Simulation summary

[r2SCAN+rVV10//rev-vdW-DF2] SiH2I2 adsorbed on the Co/Si-terminated (100) surface of CoSi precovered with 3.2 Me-amd per nm², 1.56 nm² cell, Me-amd: N,N'-dimethylacetamidinate (remark: the same calculation in rev-vdW-DF2 missed its lab check on clean surfaces; it may split as it lands; an adsorbate has partly split; an adsorbed state may be short-lived; the layer has a lower arrangement that the search missed; the slab's lower magnetic state isn't used; the clean surface's cell may differ in width; it binds differently on the clean surface): change in adsorption energy from the clean surface (positive if weaker) = 2.11 eV
[r2SCAN] H_i near the o-HfO2(100)/a-SiO2 interface, 2.8 Å from interface 2 in a-SiO2, bonded to 1 O for q = +1 and to 1 Hf + 1 Si for q = -1 (remark: one site in one model; shallow levels aren't counted; its depth differs with its charge): stable charge with the Fermi level at the VBM of orthorhombic HfO2 = 1 e, stable charge with the Fermi level at the CBM of orthorhombic HfO2 = -1 e
[HSE06] an N vacancy with added OH near the interface of Si3N4 on Si(001), 0.1 Å into the Si from interface 1 (remark: one site in one model; a metastable level; the passivant doesn't stay bonded at the defect; this method missed its lab check): transition level above valence band of Si (+2/+1) = 0.30 eV
[rev-vdW-DF2] Sn in place of one Si atom 0.4 Å below the Sc-terminated ScSi(010) surface, axes c < a < b: height of Sn above the clean surface's top atoms = 0.12 Å, displacement of Sn from the lattice site = 0.52 Å, distance from Sn to the nearest Sc = 2.82 Å, distance from Sn to the nearest Si = 2.85 Å, Bader charge of Sn = -1.04 e, largest displacement of a host atom = 0.13 Å
[r2SCAN with HSE06 band edges] sphalerite (zinc sulfide), Au interstitial (Au_i), using elemental reference phases for the atomic chemical potentials (remark: a lower state may be missing; not checked against measurements): formation energy with Fermi level in mid gap = 2.61 eV, most stable charge with Fermi level in mid gap = 1 e
[LDA on r2SCAN+rVV10 geometries] MFM capacitor at 0 V (ferroelectric: tetragonal P4mm PbZr0.5Ti0.5O3 (001), both electrodes: Cr (001)), 17 cation planes thick, ending in PbO, ordered alloy, bcc Cr strained to fit the film, abrupt single-domain model (remark: the same calculation in r2SCAN+rVV10 missed its lab check; sensitive to spin; a band edge is near the Fermi level in r2SCAN+rVV10, so carriers may spill into the film; electrons in the film probably pin an interface's barrier; includes any change in the interface's bonding): change in the electron barrier on polarization switching (pointing away from the electrode minus toward it) = -0.09 eV
[r2SCAN on r2SCAN+rVV10 geometries] substrate-free HfO2 film with a thickness of 6 cation layers, cut parallel to the (001) plane of the polar Pca21 crystal, c as the polar axis, (1×2) cell, adsorbates: 2 OH⁻ (positive face) and 2 H⁺ (negative face), defects per 52 Å² cell: 2 Sm_Hf and 1 V_O, dopant site: outermost cation layer at the negative polar face (remark: the same calculation in r2SCAN+rVV10 missed its lab check; the doped film is only metastable with the dopants in the middle; includes a rearrangement of a face with the dopants in the middle): segregation energy from the film's middle (negative if favorable) = -0.494 eV per Sm
[r2SCAN+rVV10] α-cristobalite SiO2(101) surface with 4.9 single silanol groups/nm², reaction O-SiH(NMe2)2* + OH → O-SiH(NMe2)(OH)* + NMe2 (ligand's substitution by a radical; following O-H* + SiH(NMe2)3 → O-SiH(NMe2)2* + HNMe2; the grafted Si is bonded to one O of the surface), A_cell = 1.63 nm² (remark: not checked against measurements; a higher saddle may lie on the way; an electron probably moves, or a bond changes, on adsorption; the surface has already gained unpaired spins): activation barrier (from the adsorbed state) = 0.23 eV
[TASK] C_Ga near the interface of the SiO2-capped polar faces of GaN, interface 1 (SiO2 on Ga-polar GaN(0001)), 3.7 Å into the GaN (remark: one site in one model; the same calculation in HSE06 missed its lab check): transition level above valence band of GaN (+1/0) = 2.30 eV, transition level above valence band of GaN (0/-1) = 2.87 eV
[RPBE] cubic niobium nitride in Fm-3m, No. 225, sheared along [001] on (110), cell otherwise free to relax (remark: in r2SCAN the structure is unstable, or nearly so, even before it's strained): true shear stress (at 1.4% shear strain) = 0.89 GPa, true shear stress (at 3.5% shear strain) = 2.41 GPa, true shear stress (at 7% shear strain) = 5.37 GPa, true shear stress (at 10.5% shear strain) = 7.83 GPa, true shear stress (at 14% shear strain) = 9.64 GPa, true shear stress (at 15.8% shear strain) = 9.97 GPa
[HSE06 on r2SCAN geometries] amorphous Ga-Zn oxide (Ga:Zn = 5:1), O atom (bonded to 3 Ga; 2.47 Å from the defect) at an O vacancy with one H 2.1 Å away (charge -1; as H on metal; the missing O was bonded to 3 Ga; the metals nearest to the vacant site are Ga at 1.5 Å, Ga at 1.7 Å, Ga at 2.5 Å, Ga at 3.5 Å and Zn at 3.5 Å) (remark: such values missed their lab check; a learned potential made the glass; metals trap two of the electrons; the sign means little, as η is near 1): quadrupole coupling C_Q of ¹⁷O = 3.56 MHz
[TASK] Si vacancy near the SiO2/Si0.75Ge0.25(110) interface (Si0.75Ge0.25 strained to Si), at a depth of 0.8 Å in the Si0.75Ge0.25 from interface 2, with 1 O + 3 Si as nearest neighbors (remark: one site in one model; shallow levels aren't counted; includes a wider rearrangement of the stack): stable charge across the gap of Si0.75Ge0.25 = 0.00 e
[PBEsol on HSE06 geometries] wurtzite GaN in P63mc, interstitial Mo, charge +2, spin 1, about Cs symmetry, nucleus: Ga with 4 N at 1.93 to 1.96 Å, 3.88 Å from the atom with the most spin (remark: the isotropic part lacks core polarization): isotropic ⁶⁹Ga hyperfine coupling a = 41.9 MHz, axial ⁶⁹Ga hyperfine coupling b (A∥ = a + 2b) = 2.46 MHz
[r2SCAN] bixbyite indium oxide in Ia-3, No. 206, Ru-on-In substitution (RuIn), at the In site with 6 O neighbors (average distance 2.18 Å), spin moment 2 μB in the +1 charge state and 1 μB in the 0 charge state (remark: one charge would lose its carrier to a band; the host also self-traps holes; such energies were too low in their lab check): vertical emission energy if radiative (hole capture at charge 0) = 1.37 eV
[r2SCAN] amorphous In-Zn oxide (In:Zn = 2:1), In atom (bonded to 6 O at 2.10 to 2.28 Å), defect-free, quenched sample 4 (remark: such values missed their lab check, which had only other elements; a learned potential made the glass): quadrupole coupling C_Q of ¹¹⁵In = -164 MHz, field-gradient asymmetry η = 0.60
[ωB97M-V//ωB97X-D3(BJ)] ligand-exchange pathway from Si(CH3)2(OCH3)2 + Al(CH3)3 to Si(CH3)3(OCH3) + Al(CH3O)(CH3)2 in the gas phase (remark: not checked against measurements): activation enthalpy at 298 K (from separated reactants, singlet path) = 35.0 kJ/mol